First-principles data

[RPBE ΔSCF on r²SCAN+rVV10 geometries] Ru(0001) with one fcc-bound H atom per top-layer Ru atom, surface Ru atom (bonded to 2 H and 9 Ru, and to N of the adsorbate; 0.2 Å above the adsorbate-free surface's top heavy atom) beside reacted Sn(NMe2)4 (split into C6H18N3Sn (on Ru) and C2H7N (with H from the slab, with no bond to the surface)), coverage 0.99 × 10¹⁴ cm⁻² (remark: its lab check passed, but had no case like this; other products may be lower): Ru 3d5/2 core-electron binding energy (CEBE) from EF on a scale anchored to one measured line = 279.94 eV, Ru 3d5/2 binding energy shift relative to the substrate peak = -0.06 eV